compound	system	functional	shortest Si_ads–O_surf bond distance [Å]	shortest H···F hydrogen-bond distance (surface O-H donor) [Å]	largest Si-F bond length change upon adsorption [Å]
hydroxylated α-Al₂O₃(0001) (15.3 bridging OH per nm²) with adsorbed SiF₃	undissociated, 0.73 molecules/nm²	r²SCAN+rVV10	1.96	2.12	0.045